DFT results

Task: estimate the HSE06 ΔSCF result for a Zn atom (bonded to 2 O at 1.91 to 1.93 Å and 1 N at 1.92 Å; bonded to the added N; 1.0 Å into the amorphous InGaZnO4 from the interface) at an O vacancy with 2 N in place of 2 O beside it (charge 0; 2.6 Å into the amorphous InGaZnO4 from the interface) in a stack of amorphous InGaZnO$_4$ with an amorphous SiO$_2$ overlayer (model #2) (remark: atoms' shifts narrowly missed their lab check; one small model of the interface; includes a wider rearrangement of the stack; atoms move off their sites).
Answer: core-level Zn 2p binding-energy shift (relative to the same atom without the defect) -0.39 eV